Computed values

When interstitial Ti in amorphous LaAlO3 (mean over sites) is calculated with HSE06 (remark: this method missed its lab check; a learned potential made the glass), the vertical level above valence band (charge +1 to +2) is 2.81 eV, the vertical level below conduction band (charge +1 to +2) is 2.47 eV, the vertical level above valence band (charge 0 to +1) is 3.65 eV and the vertical level below conduction band (charge 0 to +1) is 1.64 eV.